Within r2SCAN with HSE06 band edges, a Cl_O center in yavapaiite-type BaHf(PO₄)₂ (4i, frac. coords. 0.31 0 0.9, growth conditions minimizing the defect's E_form) is found to have a formation energy in the +1 charge state with the Fermi level at the valence band maximum of -2.34 eV, a formation energy in the 0 charge state with the Fermi level at the valence band maximum of 2.36 eV and a formation energy in the -1 charge state with the Fermi level at the valence band maximum of 6.27 eV.
A neutral Va_C center in Al₄SiC₄ (P6₃mc, hexagonal) (C-rich growth, 2b site at fractional coordinates 1/3, 2/3, 0.98) was studied in r²SCAN, where its ΔEf equals 2.86 eV.
Within HSE, the Ga_Al–Va_Al center in theta-Al₂O₃ (remark: Ga_Al–v_Al(-3) may not be converged) is found to have an E(-2/-3) - E_VBM of 2.41 eV and an E_CBM - E(-2/-3) of 4.15 eV.
Within HSE, the (101̄1) surface of Ca₃As₂ (calcium arsenide) (P3̄m1, trigonal) (Ca-terminated, with As beneath, from the bulk band edges) is found to have an IP of 3.15 eV.
P migration by the interstitial mechanism in MgO (Fm-3m) (rock-salt, charge -1) was studied in r²SCAN, where its migration barrier in all three dimensions equals 1.27 eV.
V on Zn's site in kesterite Ag2ZnGeS4 (I-4) was studied in r2SCAN with HSE06 band edges, where its E(+2/+1) - E_VBM equals 0.12 eV, its E_CBM - E(+2/+1) equals 2.04 eV, its E(+1/0) - E_VBM equals 1.49 eV and its donor ionization energy (+1/0) equals 0.66 eV.
Eu on Zn's site in Zn2Si2As3P (C2) was studied in r2SCAN with HSE06 band edges, where its no. of unpaired electrons for defect charge +1 equals 6 and its no. of unpaired electrons for defect charge 0 equals 7.
Within HSE, a Va_Br center in LaSbS₂Br₂ (P2₁/c, monoclinic) (Wyckoff position 4e at (0.42, 0.12, 0.37)) (remark: further charges may be stable) is found to have an E(+1/0) - E_VBM of 2.35 eV, a donor ionization energy (+1/0) of 0.64 eV, an acceptor ionization energy (0/-1) of 2.47 eV and an E_CBM - E(0/-1) of 0.52 eV.
Within r2SCAN+rVV10, the (101) surface of BiAuCl₆ (bismuth gold chloride) (P1̄, triclinic) (terminated by Cl (out of 4 Cl), with Cl, Cl, 3 Cl (out of 4 Cl) and Cl beneath, from the bulk band edges) is found to have an IP of 8.33 eV.
Within r2SCAN with HSE06 band edges, a S_In center in LaInS₃ (lanthanum indium sulfide) (Pnma, orthorhombic) (remark: further charges may be stable) is found to have an E(+2/+1) - E_VBM of 0.18 eV and an E_CBM - E(+2/+1) of 1.62 eV.
A neutral Va_Li center in Li₂O (lithium oxide) (Fm3̄m, cubic) (μ_Li at the Li-rich limit) was studied in r²SCAN, where its unrelaxed defect formation energy equals 4.84 eV.
Within r²SCAN, the (100) surface of K₂Zn₂Si₈O₁₉ (C2, monoclinic) (O-terminated, with ZnSiO beneath) is found to have an O surface-atom displacement along the outward normal, referenced to the slab center of -0.34 Å.